| formula | symmetry | method | inverse range of the screening [Å⁻¹] |
|---|---|---|---|
| BaSrYTaO6 | #4 | a fit to the RPA's screening (on r²SCAN's bands) | 1.40 |